DFT results

* GeIrNi3Si3 (space group Pm): PBEsol shortest distance from Ge to its first shell of neighbours 2.310 Å, longest distance from Ge to its first shell of neighbours 2.753 Å
* GeNiPtSi (space group Pm): PBEsol shortest distance from Ge to its first shell of neighbours 2.375 Å, longest distance from Ge to its first shell of neighbours 2.865 Å